DFT results

* CsKUBr6 (F-43m, no. 216): PBEsol+SOC magnetic moment per atom 0.2 μB per atom
* GaCoF6 (R-3, no. 148): WC magnetic moment per atom 0.5 μB per atom
* MnFe2Co (I4/mmm, no. 139): LDA (remark: doubtful: the run may have ended in a false, metastable or unconverged electronic or spin state) magnetic moment per atom 0.0 μB per atom
* MgCr2Cl6 (C2/m): HSE06 magnetic moment per atom 0.9 μB per atom
* YMnPdGe2 (I-4m2, no. 119), at the lattice parameters of YMnNiGe2: r2SCAN magnetic moment per atom 0.8 μB per atom
* Mn2RhSe4 (C2/m, no. 12), spiral order, spins rotating in 120° steps: AM05 magnetic moment per atom 0.0 μB per atom
* BaLuMn2O6 (P4/mmm, no. 123): LDA+U+SOC magnetic moment per atom 0.7 μB per atom
* Ni3Co7 (C2/m, no. 12), at the lattice parameters of Ni3Cu7: PBEsol magnetic moment per atom 1.4 μB per atom
* Ti2Co4GaAl (I-4m2): r2SCAN (remark: doubtful) magnetic moment per atom 0.3 μB per atom
* HfPdCo (I4mm, no. 107): PBEsol magnetic moment per atom 0.3 μB per atom
* ZnCoCr3AlSe8 (R3m): vdW-DF2 (remark: not the ground state) magnetic moment per atom 0.8 μB per atom
* Mn2CoSi (F-43m, no. 216): LDA magnetic moment per atom 0.7 μB per atom
* FePd2Cu (I4/mmm, no. 139), moments alternating up-down-up-down: r2SCAN magnetic moment per atom 0.0 μB per atom
* Cu3Fe7Ni2Pd2 (P4mm, no. 99): r2SCAN magnetic moment per atom 1.6 μB per atom
* Fe2PtAl3 (P4/mmm, no. 123): r2SCAN+rVV10 magnetic moment per atom 0.0 μB per atom
* MnCuNi2Al4 (P4/mmm, no. 123): PBEsol magnetic moment per atom 0.3 μB per atom
* GdAg2In (Fm-3m, no. 225): HSE06 magnetic moment per atom 1.8 μB per atom
* Cr3PtN (P-4m2, no. 115): optB88-vdW magnetic moment per atom 0.0 μB per atom
* Mn3Ge (Pm-3m, no. 221), under uniaxial strain of +3% in the [001] direction, other dimensions fixed: PBEsol magnetic moment per atom 1.3 μB per atom; vs observed: unstrained Mn3Ge (D0_22, I4/mmm): saturation moment per atom = 0.23 μB (298 K, composition Mn3.4Ge)
* SrBiFeZrO6 (R3, no. 146): LDA+U (remark: not the ground state) magnetic moment per atom 0.5 μB per atom
* V5S2Se4Te4 (P3m1, no. 156): rev-vdW-DF2 magnetic moment per atom 0.3 μB per atom
* SrCaIrGaO6 (Cm, no. 8), under uniaxial strain of +2% in the [001] direction, other dimensions fixed: HSE06 magnetic moment per atom 0.2 μB per atom
* MnAl (Pm-3m): r2SCAN magnetic moment per atom 1.6 μB per atom
* stannite-type Cu2CoSnS4: LDA (remark: not the ground state) magnetic moment per atom 0.3 μB per atom